DFT results

Calculations on the bcc W Σ3 (112)[11̄0] coherent twin boundary with N at the boundary (1.36 solute atoms per nm²) with RPBE (remark: the same calculation in r2SCAN missed its lab check) yield a segregation energy from its most stable site in bulk W (negative if bound) (most stable site) of -1.68 eV.